Calculations on the titanium tantalum niobium nitride TiTaNbN3 (#156) (at a pressure of 10 GPa) with GGA-PBEsol yield a volume of 9.8 Å³/atom. Calculations on the sodium scandium iodide Na3ScI6 (#225) with SevenNet-0 (machine-learned potential) yield a volume of 41.8 Å³/atom.